adsorbate-free RuAl(110), etch step HF(g) → F (on 1 Al) + H (on 1 Al and 2 Ru) (HF breaking its H-F bond), surface unit cell of 1.00 nm² / r²SCAN+rVV10 (remark: r2SCAN+rVV10's magnetism here may be an artefact) / zero-point correction to the activation barrier (from the adsorbed state): -0.11 eV / zero-point correction to the transition-state energy (relative to the separated reactants): -0.08 eV / zero-point correction to the adsorption energy before reaction: 0.03 eV / zero-point correction to the reaction energy (from the separated reactants to the product): -0.02 eV
otherwise Cl-terminated Si(001)-(2×1), reaction SiCl2(g) → SiCl2* (addition to dangling bonds; the Si atom bridges the two sites) at the two atoms of one dimer (bare Si and bare Si), surface cell area 2.36 nm² / HSE06-D3(BJ)//r²SCAN+rVV10 (remark: not checked against measurements) / reaction energy (from the separated reactants to the product): -2.64 eV
4H-SiC, point defect Ti_i, in the most stable geometry along its diffusion pathway / PBEsol (remark: the supercell may bias an open shell's anisotropy; not checked against measurements) / lowest principal value of the elastic dipole (positive if it expands the crystal) (charge +2, Fermi level at the valence band top): 6.5 eV / middle principal value of the elastic dipole (positive if it expands the crystal) (charge +2, Fermi level at the valence band top): 22.2 eV / highest principal value of the elastic dipole (positive if it expands the crystal) (charge +2, Fermi level at the valence band top): 22.2 eV
bare α-Al2O3(0001), surface O atom (bonded to 2 Al, and to Si of the adsorbate; 0.1 Å above the adsorbate-free surface's top heavy atom) beside the adsorbed product of the step SiMe2(NMe2)2 → SiMe2(NMe2)* + NMe2*, coverage 0.73 per nm² / r²SCAN+rVV10 (remark: the product may have lower forms) / shortest bond length O-Al: 1.86 Å / longest bond length O-Al: 1.92 Å / bond length O-Si (to the adsorbate): 1.70 Å